compound & symmetry & functional & result \\
\hline
AuLi$_2$CsS$_2$ & C2/m & PET-OMat-S (machine-learned potential) & shear modulus (Hill average) 5.38 GPa; Young's modulus (Hill average) 13.73 GPa; highest zone-centre vibration of the computed cell 578.3 cm⁻¹; Poisson's ratio (Hill average) 0.275; longitudinal speed of sound in a polycrystal 2.237 km/s; transverse speed of sound in a polycrystal 1.246 km/s \\
Al$_4$In & I4/mmm & PET-OMat-S (machine-learned potential) & shear modulus (Hill average) 15.30 GPa; Young's modulus (Hill average) 42.25 GPa; elastic constant C11 84.67 GPa; elastic constant C12 48.63 GPa; elastic constant C13 46.25 GPa; elastic constant C33 81.89 GPa \\
Ga$_3$Al$_5$In$_2$Sb$_{10}$ & Pm & PET-OMat-S (machine-learned potential) & shear modulus (Hill average) 24.89 GPa; Young's modulus (Hill average) 62.64 GPa; highest zone-centre vibration of the computed cell 310.2 cm⁻¹; energy of mixing from InGa4Sb5 and InAl4Sb5 in the R3m structure 1.196 meV/atom; Poisson's ratio (Hill average) 0.258; Vickers hardness (empirical estimate) 3.759 GPa \\
VAlC$_2$ & P6$_3$mc & PBEsol & shear modulus (Hill average) 61.44 GPa; Young's modulus (Hill average) 164.1 GPa; elastic constant C11 293.4 GPa; elastic constant C12 174.5 GPa; elastic constant C13 115.4 GPa \\